Computed values

WGe (P4/mmm), (001) surface
functional: r2SCAN
r2SCAN E$_{ads}$(H$_{2}$O, molecular): -0.27 eV